Σ3 (111) symmetric tilt grain boundary about the [1-10] axis in CsCl-type RuAl, with Cl substituting for Ru, with 6.49 solute atoms per square nanometre by DFT (r2SCAN) (remark: the solute changed the boundary's structure) -> shortest Cl-Al distance 2.49 Å, shortest Cl-Ru distance 2.66 Å, Bader charge of the Cl solute -0.84 e, expansion normal to the boundary, relative to the clean one 1.35 Å
Cl substituting for Cu at the (211) twin boundary in θ-CuAl2, with 1.36 solute atoms per square nanometre by DFT (r2SCAN) (remark: may include another fault beside the boundary) -> shortest Cl-Al distance 2.28 Å, expansion normal to the boundary, relative to the clean one 0.20 Å
Cl substituting for Sc at the Σ5 (310)[001] symmetric tilt grain boundary in L12 Al3Sc, with 0.95 solute atoms per square nanometre by DFT (r2SCAN) -> shortest Cl-Al distance 2.50 Å, shortest Cl-Sc distance 2.57 Å, expansion normal to the boundary, relative to the clean one 0.03 Å